r²SCAN run on Ru2Rh in C2/c finished: shortest distance from Ru to its first shell of neighbours = 2.647 Å, longest distance from Ru to its first shell of neighbours = 2.711 Å
PBEsol run on Sr4RuIrO8 in C2/m finished: shortest distance from Ru to its first shell of neighbours = 1.928 Å, longest distance from Ru to its first shell of neighbours = 2.052 Å
PBE run on Ru2SnSeS2 in Pc finished: shortest distance from Ru to its first shell of neighbours = 2.271 Å, longest distance from Ru to its first shell of neighbours = 2.797 Å
PBEsol run on Mo3Ru3P2 in Pm finished: shortest distance from Ru to its first shell of neighbours = 2.302 Å, longest distance from Ru to its first shell of neighbours = 2.970 Å
PBE run on ordered RuGe0.5Si0.5 in P2_1 finished: shortest distance from Ru to its first shell of neighbours = 2.409 Å, longest distance from Ru to its first shell of neighbours = 2.985 Å